Computed values

compound  symmetry  system  theory  remark  result
In₄AsP₃  P-43m, #215  Mnᵢ, an ordered alloy  r2SCAN+rVV10  a lower state may be missing  number of unpaired electrons in the +2 charge state 5; Mn site-projected magnetic moment inside the PAW augmentation sphere, defect charge +2 4.15 Bohr magnetons
normal spinel magnesium aluminum oxide  -  P_Mg  DFT (r2SCAN)  -  number of unpaired electrons in the +3 charge state 0.0; number of unpaired electrons in the +1 charge state 0.0; number of unpaired electrons in the 0 charge state 1; number of unpaired electrons in the -1 charge state 0.0; P site-projected magnetic moment inside the PAW augmentation sphere, defect charge 0 0.38 Bohr magnetons